compound & case & method & remark & energy relative to bulk corundum (α phase, R3̄c) and isolated H₂O at 0 K [meV per cation] \\
\hline
freestanding (101̄0)-oriented α-Al₂O₃ (corundum structure, R3̄c) film 12 cation layers thick & indexed with a = 4.8 Å, b = 4.8 Å, c = 13.0 Å, coverage of 3 H₂O per 62 Å² on each surface & r²SCAN on r²SCAN+rVV10 geometries & not checked against measurements & 129.9 \\